DFT results

[dielectric-dependent PBE0] amorphous Ca2Sc2O5 on 4H-SiC (remark: a learned potential made the glass): calculated insulator band gap = 5.65 eV